{"compound": "the gas-phase dissociative ionization e⁻ + i-C3F7OCH3 → CH3OC(CF3)2 + F⁺ + 2 e⁻", "system": "parent molecule: heptafluoroisopropyl methyl ether", "method": "PBE0-D3(BJ)//ωB97X-D3(BJ)", "0 K thermochemical threshold energy [eV]": 21.96}
{"compound": "SiF2N(CH3)2 adsorbed on the Co/Si-terminated CoSi2(110) surface", "method": "r2SCAN+rVV10//rev-vdW-DF2", "remark": "the same calculation in rev-vdW-DF2 missed its lab check", "formation energy relative to CH4(g), NH3(g), SiH4(g), HF(g) and H2(g) [eV]": -2.70}
{"compound": "α-quartz SiO2", "space_group": "P3221", "system": "interstitial H next to interstitial O, net spin 1 μB at charge 0 and 0 μB at charge -1, in a metastable form at charge -1", "method": "r2SCAN + one-dimensional multiphonon theory with HSE06 coupling", "remark": "from an extrapolated curve; other routes probably dominate; near or past the s-wave limit, so it only shows fast capture; depends on where the coupling is taken; such values missed their lab check badly, and real capture can be far faster", "direct multiphonon hole capture cross-section at 300 K, charge state -1 [cm²]": 3.8e-14}
{"compound": "OH-terminated amorphous HfO2 (6.7 OH nm⁻²)", "system": "HfI4 adsorbed on a full inhibitor layer of (dimethylamino)trimethylsilane (bound by SiMe3(NMe2) + H* → SiC3H9* + C2H7N; 2.5 per nm²), less one molecule per cell,, A = 1.19 nm² per cell", "method": "HSE06-D3(BJ)//r2SCAN+rVV10", "remark": "not checked against measurements; includes a rearrangement of the surface; it binds more strongly between the inhibitors; one patch of a glass that a learned potential made", "molecular adsorption energy (negative if bound) [eV]": -1.97}
{"compound": "the gas-phase reaction Al(C2H5)2(acac) → Al(C2H5)(acac) + C2H5", "system": "acac: acetylacetonate", "method": "rev-vdW-DF2//PBE0-D3(BJ)", "remark": "not checked against measurements", "reaction enthalpy at 298 K [kJ/mol]": 296.4}
{"compound": "InGaZnO4 (indium gallium zinc oxide)", "space_group": "#10", "system": "S on the O site (SO), ordered-cation cell, O site, neighbours 2 Ga + 2 Zn, d_avg = 2.03 Å, M = 1 μB (q = +1), M = 0 μB (q = 0), metastable at q = 0", "method": "r2SCAN", "remark": "one charge is never the lowest (negative U); such barriers missed their lab check, and real ones can be far lower", "classical barrier to electron trapping by the defect in charge state +1, from configuration-coordinate curves [eV]": 0.40}
{"compound": "gas-phase dissociative ionization e⁻ + 2-C4F6 → CF3CC + CF3⁺ + 2 e⁻", "system": "parent molecule: hexafluoro-2-butyne", "method": "CCSD(T)//ωB97X-D3(BJ)", "0 K thermochemical threshold energy [eV]": 14.37}
{"compound": "O vacancy with added F near the interface of SiO2 on the polar faces of 4H-SiC", "system": "0.9 Å deep in amorphous SiO2 measured from interface 1, SiO2 on the (0001) Si face of 4H-SiC", "method": "HSE06", "remark": "one site in one model; not checked against measurements", "binding energy (positive if bound) relative to interstitial F 3.2 Å into the amorphous SiO2 (Fermi level at the VBM of 4H-SiC) [eV]": 5.43, "binding energy (positive if bound) relative to interstitial F 3.2 Å into the amorphous SiO2 (Fermi level at mid-gap of 4H-SiC) [eV]": 3.16}
{"compound": "reaction CH2C* → CH2* + C* on Si-terminated HfSi(210) (axes b < c < a)", "method": "rev-vdW-DF2", "d_TS(C–C) of the breaking bond [Å]": 2.31, "rigid-slab imaginary frequency at the first-order saddle point, given as a positive number [1/cm]": 360, "transition-state net Bader charge of the adsorbate [e]": -2.60, "ZPVE correction to the forward barrier height [eV]": -0.09}
{"compound": "corundum (Al2O3)", "system": "Br on the O site (BrO), N↑ − N↓ equivalent to 0 μB at q = +1 and 1 μB at q = 0", "method": "HISS", "remark": "one charge is never the lowest (negative U); one vibration describes it poorly; such values missed their lab check", "S (q = +1, from the q = 0 geometry)": 78, "effective phonon energy ħΩ in charge state +1, along the +1/0 configuration coordinate [meV]": 39, "effective phonon energy ħΩ in charge state 0, along the +1/0 configuration coordinate [meV]": 36, "emission linewidth at 0 K for hole capture by the 0 charge state [eV]": 0.69}
{"compound": "clean Si(001)-(2×1)", "system": "reaction Si3H8(g) → Si3H7* + H* (dissociative adsorption) at the two atoms of one dimer (bare Si and bare Si), A = 2.36 nm² per surface cell", "method": "transition-state theory on rev-vdW-DF2//r2SCAN+rVV10", "remark": "r2SCAN+rVV10 missed its lab check on barriers; a lower path may exist", "log10 of the rate constant in s⁻¹ from the adsorbed state at 800 °C": 10.3, "log10 of the rate constant in s⁻¹ from the adsorbed state at 1000 °C": 10.5}
{"compound": "a-Si3N4 with 4.3 NH2/nm² and 4.3 NH/nm²", "system": "reaction [C2H3O2]* + Ru(dmbd)(CO)3 → [C2H3O2]Ru(dmbd)(CO)2* + CO (Ru(dmbd)(CO)3 = tricarbonyl(2,3-dimethylbutadiene)ruthenium) at a full inhibitor layer of acetic acid (bound by AcOH + NH2* → C2H3O2* + NH3; 4.3 per nm²), less one molecule per cell,, 10 Pa gas pressure, 1.16 nm² cell", "method": "transition-state theory on optB88-vdW//r2SCAN+rVV10", "remark": "not checked against measurements; an unconfirmed saddle; its edge-sharing tetrahedra may be unusually reactive; one patch of a glass that a learned potential made; the slab has a lower form; with estimated vibrations", "lg(k/s⁻¹) for the reaction starting from the adsorbed state, 250 °C": -5.2}
{"compound": "LaZn2Al2 intermetallic", "space_group": "#139", "system": "r²SCAN geometry", "method": "LAK", "ballistic-limit conductance per cross-sectional area, current crossing the (001) plane [×10¹⁵ S/m²]": 0.354, "ballistic-limit conductance per cross-sectional area, current crossing the (100) plane [×10¹⁵ S/m²]": 0.477, "ballistic-limit conductance per cross-sectional area, current crossing the (110) plane [×10¹⁵ S/m²]": 0.443, "ballistic-limit conductance per cross-sectional area, current crossing the (101) plane [×10¹⁵ S/m²]": 0.470, "ballistic-limit conductance per cross-sectional area, current crossing the (111) plane [×10¹⁵ S/m²]": 0.440}
{"compound": "beta-Ga2O3", "system": "Sc on the Ga site (ScGa), oct. Ga site, uncharged, defect conc. 1E20/cm³, temp. 300 K, relaxation-time approx.", "method": "r2SCAN + T-matrix and Boltzmann transport", "remark": "this method missed its lab check", "phonon frequency at 50% cumulative lattice thermal conductivity [THz]": 2.3, "phonon MFP at 50% thermal conductivity accumulation [nm]": 80}
{"compound": "Si2N2O", "space_group": "#36", "system": "N–O complex (NO–ON), charge 0, atom: N with 2 Si at 1.59 to 1.63 Å, part of the defect", "method": "r2SCAN ΔSCF", "remark": "such values missed their lab check", "N 1s core-level shift relative to the perfect crystal [eV]": -2.31, "N 1s BE shift due to initial-state effects, relative to the perfect lattice [eV]": -2.04, "core-hole screening component of the nitrogen 1s XPS chemical shift vs. the defect-free crystal [eV]": -0.27}
{"compound": "4H-SiC(000-1) surface with each topmost C atom capped by one H atom", "system": "O atom (in OH; bonded to H, and to C of the surface) of reacted atomic O (turned into OH (with H from the slab, on C)), areal coverage of 1.02 per square nanometer", "method": "PBEsol ΔSCF on r2SCAN+rVV10 geometries", "remark": "other products may be lower", "binding energy E_b of the oxygen 1s level with respect to the vacuum level of the surface without adsorbates (calibrated to one measured line) [eV]": 536.09}
{"compound": "Ti(OiPr)4 adsorbed on hydroxylated anatase TiO2(001), with 4.7 terminal OH per nm²", "system": "associative (non-dissociative) adsorption at 0.39 nm⁻²", "method": "HSE06-D3//r2SCAN+rVV10", "remark": "not checked against measurements; the real surface's reconstruction is left out", "electronic adsorption energy ΔE_ads, exothermic negative [eV]": -1.88}
{"compound": "Mo-doped (10-11)[1-210] symmetric tilt grain boundary in hcp Ru", "system": "on Ru sites, solute coverage 2.53 atoms/nm²", "method": "r2SCAN + Landauer transport", "remark": "this method missed its lab check on pure metals' clean boundaries; may not be converged", "solute-induced increase in specific grain boundary resistance [fΩ m²]": 0.059, "specific resistance [fΩ m²]": 0.343, "average electron reflection coefficient [%]": 35.8, "area-normalized Landauer conductance [×10¹⁵ S/m²]": 1.043}
{"compound": "charge-compensated Mg-doped tetragonal Hf0.5Zr0.5O2 (P42/nmc) with Mg on 3.12% of cation sites and vacancies on 1.56% of O sites", "system": "in-plane lattice fixed to the polar phase's (111) plane at +3% biaxial strain, most stable orientation of this phase, one Zr16Hf15MgO63 special quasirandom structure", "method": "r2SCAN+rVV10", "remark": "the tetragonal cell is distorted, and is tetragonal only on average", "mean Bader net atomic charge on magnesium [e]": 1.77, "mean Bader net atomic charge on hafnium [e]": 2.73, "mean Bader net atomic charge on zirconium [e]": 2.69, "mean Bader net atomic charge on oxygen [e]": -1.36}
{"compound": "MoCl2* + H* -> MoCl* + HCl* step on the Si-terminated tetragonal MoSi2(112) slab", "method": "harmonic transition-state theory on rev-vdW-DF2", "remark": "this method missed its lab check on barriers", "log10 of the forward rate constant in s⁻¹ at 200 °C, per site at unit coverages": -4.6, "log10 of the forward rate constant in s⁻¹ at 300 °C, per site at unit coverages": -1.4, "log10 of the forward rate constant in s⁻¹ at 400 °C, per site at unit coverages": 0.9, "log10(k_rev/s⁻¹) at 300 °C, per site at unit coverages": 10.3}
{"compound": "wurtzite Al0.67Sc0.33N containing 2.08 at.% boron relative to total cations", "system": "stress-free, Al31Sc16BN48 SQS supercell, one configuration, monodomain", "method": "HSE06", "remark": "the same calculation in r2SCAN+rVV10 missed its lab check", "33 component of the piezoelectric strain tensor d [pm/V]": 24.6, "31 component of the piezoelectric strain tensor d [pm/V]": -8.8, "15 component of the piezoelectric strain tensor d [pm/V]": -2.2, "piezoelectric strain coefficient d33,f of a laterally clamped film, along c [pm/V]": 13.14}
{"compound": "amorphous indium gallium zinc oxide with an atomic ratio of In:Ga:Zn = 1:1:4", "system": "O atom (bonded to 3 In and 1 Ga; 2.67 Å from the defect) at an O vacancy (charge 0; the missing O was bonded to 1 In, 1 Ga and 1 Zn; nearest metals In at 1.9 Å, Zn at 2.0 Å, Ga at 2.0 Å, Zn at 3.2 Å and Zn at 3.3 Å)", "method": "r2SCAN", "remark": "such values missed their lab check; a learned potential made the glass; it may ionize in a larger cell", "C_Q(¹⁷O) [MHz]": -3.41, "η_Q": 0.55}
{"compound": "gas-phase reaction CH3C(NH)NH2 → CH3CN + NH3", "method": "PBE0-D3(BJ)", "remark": "not checked against measurements", "reaction enthalpy at 298 K [kJ/mol]": 56.5, "ΔS_rxn (298 K, 1 bar) [J/(mol K)]": 138}
{"compound": "H2O on fluorinated bixbyite Y2O3(111) (3.1 bridging F/nm²)", "system": "associative (non-dissociative) adsorption at 0.52 nm⁻²", "method": "r2SCAN+rVV10", "net QTAIM charge of the adsorbate [e]": 0.00, "vacuum energy level shift on adsorption [eV]": -0.08}
{"compound": "MgO(111) after surface hydroxylation, with 13.1 OH/nm² in bridging positions", "system": "surface Mg atom (bonded to 5 O, and to N of the adsorbate; 1.1 Å below the adsorbate-free surface's top heavy atom; one of 3 alike) beside the adsorbed product of the step OH* + aniline → NHPh* + H2O, areal coverage of 1.09 per square nanometer", "method": "r2SCAN on r2SCAN+rVV10 geometries", "remark": "the product may have lower forms", "Q_Bader of Mg (ground state) [e]": 1.66, "Mg Bader charge (core-hole state, incl. hole charge) [e]": 2.29}
{"compound": "reaction Rh(hfac)(CO)2* + O* → Rh(hfac)(CO)* + CO2* on Rh(211)", "system": "hfac: hexafluoroacetylacetonate", "method": "rev-vdW-DF2", "remark": "this method missed its lab check; the saddle is only one stage's, and another may be higher; DFT didn't follow the whole path", "ΔE‡ from the separately adsorbed reactants [eV]": 1.43}
{"compound": "L12 LaTl3", "space_group": "Pm-3m", "system": "r2SCAN structure", "method": "r2SCAN", "average Fermi velocity [×10⁵ m/s]": 8.62}
{"compound": "Pb at the Σ7 symmetric tilt GB with (321) boundary plane and [-111] rotation axis in fcc Au", "system": "1 solute atom per 0.95 nm²", "method": "r2SCAN", "remark": "not checked against measurements", "segregation energy to the free surface, referenced to a substitutional solute in bulk Au, most favourable site on either fracture surface (negative favours segregation) [eV]": -1.62}
{"compound": "amorphous indium gallium zinc oxide with an atomic ratio of In:Ga:Zn = 5:1:3", "system": "In atom (bonded to 6 O; to 5 O without the defect; 3.76 Å from the defect) at an O vacancy (charge 0; the missing O was bonded to 2 In and 1 Zn; nearest metals In at 1.4 Å, In at 2.1 Å, Zn at 2.2 Å, In at 3.2 Å and Zn at 3.3 Å)", "method": "r2SCAN", "remark": "such values missed their lab check, which had only other elements; a learned potential made the glass", "¹¹⁵In quadrupolar coupling constant C_Q [MHz]": 223, "η_Q": 0.20}
{"compound": "parallel-stacked PtSe2 (top)/GaSe (bottom) bilayer in the AbbA BcA configuration", "system": "stacking order: bottom → top, anions: uppercase, in-plane lattices: strained to match", "method": "rev-vdW-DF2", "remark": "not checked against measurements; sensitive to the choice of valence shells", "perpendicular distance between facing atomic planes of neighbouring layers [Å]": 3.048}
{"compound": "indium zinc oxide (amorphous, 1 In per 1 Zn)", "system": "Zn atom (bonded to 4 O at 1.93 to 1.98 Å) (the lower in coupling of 2 such), pristine, quenched model 3", "method": "r2SCAN", "remark": "such values missed their lab check; a learned potential made the glass", "⁶⁷Zn quadrupole coupling constant (C_Q) [MHz]": 19.1, "η_Q": 0.40}
{"compound": "hydrogen interstitial defect in amorphous In-Ga-Zn oxide of metal composition In:Ga:Zn = 3:2:1", "system": "174-atom supercell, sample 6", "method": "DD-PBE0 + transition-state theory with r2SCAN prefactors", "remark": "a learned potential made the glass; the activation energy is too high, to judge by measurements", "E_a from an Arrhenius fit of the defect diffusivity over 100–400 °C, charge state +1 [eV]": 1.25, "log10 of the diffusion pre-exponential factor D_0 in cm²/s, charge state +1, 100 to 400 °C": -1.4}